Calculated properties

bare W(110), surface W atom (bonded to 10 W, and to Ga of the adsorbate; level with the adsorbate-free surface's top heavy atom; one of 3 alike) beside the adsorbed product of the step GaMe3 → GaMe2* + Me*, coverage 0.88 per nm²
functional: r2SCAN ΔSCF on r2SCAN+rVV10 geometries
remark: its lab check passed, but had no case like this; the product may have lower forms
W 4f7/2 core-level binding energy relative to E$_{F}$ (calibrated against one experimental peak): 31.14 eV
XPS chemical shift of W 4f7/2 from the substrate component: -0.25 eV
initial-state component of the W 4f7/2 binding energy shift with respect to the substrate line: -0.09 eV
core-hole screening contribution to the W 4f7/2 BE shift relative to the substrate signal: -0.16 eV

amorphous Al2O3 between W(110) electrodes, W atom (bonded to 1 O at 2.12 Å and 10 W at 2.67 to 3.23 Å; in the electrode's outer plane) in a stack
functional: PBEsol ΔSCF on r2SCAN geometries
remark: atoms' shifts narrowly missed their lab check; one small model of the interface; the stack has a lower, rebuilt form
W 4f7/2 BE (vs. E$_{F}$, calibrated to one measured line): 31.24 eV
ΔE$_{B}$(W 4f) relative to the mean line inside the electrode: 0.09 eV
initial-state W 4f binding-energy shift with respect to the average line position in the electrode interior: 0.21 eV
final-state relaxation contribution to the W 4f binding-energy shift with respect to the average line inside the electrode: -0.12 eV

bare monoclinic ZrO2(-111), W atom (in Cl5W; bonded to 5 Cl, and to O of the surface) of reacted WCl6 (split into Cl5W (on O and Zr) and Cl (on Zr)), coverage 0.75 per nm²
functional: HSE06 ΔSCF on r2SCAN+rVV10 geometries
remark: its lab check passed, but had no case like this; its calibration, in a metal, may not carry over; other products may be lower; less sure, as electrons probably drifted into a level that the hole pulls down; functionals disagree widely; less sure for a transition metal in a compound
W 4f7/2 core ionization energy (relative to the vacuum level of the surface with no adsorbate, calibrated using one experimental peak): 41.83 eV

bare TiSi$_{2}$ (001) substrate (C54 phase), W atom (bonded to 4 N, and to 2 Si of the surface) of intact adsorbed W(NtBu)2(NMe2)2, at a coverage of 0.64/nm²
functional: r2SCAN ΔSCF on r2SCAN+rVV10 geometries
remark: its lab check passed, but had no case like this; the thin slab distorts; the surface is metastable, as it has a lower form; partly dissociated, with a bond stretched by over 18%; its calibration, in a metal, may not carry over; a bond of the surface opens; less sure for a transition metal in a compound
W 4f7/2 core-level binding energy relative to E$_{F}$ (calibrated against one experimental peak): 32.06 eV